Calculated properties

Zr<sub>2</sub>LaNaO<sub>6</sub> (I-42m) was studied in r2SCAN, where its average volume per atom equals 13.6 A^3/atom.
Bi<sub>8</sub>Pd<sub>3</sub>Gd<sub>4</sub> (P-4m2) was studied in PBE+U, where its maximum atom-resolved spin moment equals 6.930 Bohr magnetons.
Zn2SSe (R3m) was studied in HSE06@PBE, where its calculated band gap E<sub>g</sub> equals 2.59 eV.
Within EAM (force field), Cu<sub>2</sub>PtCo (P4mm) (remark: without LO-TO splitting) is found to have a highest optical phonon frequency at Γ of 275 cm^-1.